Calculated properties

- monoclinic HfO2 (space group P21/c), Sr on Hf's site next to interstitial H, net spin 1 μB at charge +2 and 0 μB at charge +1, in a metastable form at charge +1: HSE06 + one-dimensional multiphonon theory (remark: the host also self-traps holes; from an extrapolated curve; such values missed their lab check badly, and real capture can be far faster) direct MPE hole capture cross section at 300 K (initial charge +1) 1.1e-18 cm², direct MPE hole capture cross section at 150 K (initial charge +1) 1.2e-20 cm², direct MPE hole capture cross section at 450 K (initial charge +1) 9e-18 cm², direct multiphonon hole capture coefficient at 300 K for the defect in charge state +1 7.3e-12 cm³/s, Ea of the hole-capture cross-section σp(T) around 300 K (initial charge state q = +1) 0.15 eV
- 4H-SiC (space group P63mc), Mn on Si's site, on the hexagonal site of Si, net spin 4 μB at charge -1 and 5 μB at charge -2: r2SCAN + one-dimensional multiphonon theory with HSE06 coupling (remark: such values missed their lab check badly, and real capture can be far faster) direct non-radiative multiphonon capture cross-section for electrons at 300 K, defect initially in charge state -1 5.7e-18 cm²
- wurtzite GaN (space group P63mc), Rh on Ga's site, net spin 2 μB at charge 0 and 3 μB at charge -1: r2SCAN + one-dimensional multiphonon theory with HSE06 coupling (remark: such values missed their lab check badly, and real capture can be far faster) direct non-radiative multiphonon capture cross-section for electrons at 300 K, defect initially in charge state 0 3.8e-16 cm²
- β-Si3N4, Y substitutional on Si, overall spin moment 2 μB when the defect charge is +1, 1 μB when it is 0: DD-r2SCAN + one-dimensional multiphonon theory with HSE06 coupling (remark: it has rearranged away from the named sites; from an extrapolated curve; such values missed their lab check badly, and real capture can be far faster) direct MPE hole capture cross section at 300 K (initial charge 0) 1.5e-15 cm²